crystal	symmetry	system	method	remark	energy relative to the ordered Pna21 structure [meV per atom]
CdHgS2	Cm	-	r2SCAN meta-GGA	-	-0.544
AgInTe2 (silver indium ditelluride)	Pca2_1	-	DFT-LDA	-	56.85
ZnBeTe2	Pm	ordering with Pm symmetry, 50% of pairs unlike	MACE-MPA-0 (machine-learned potential)	-	14.84
BeSiN2	Pca21	-	r²SCAN+rVV10	doubtful: it includes the strain energy of another functional's geometry	112.4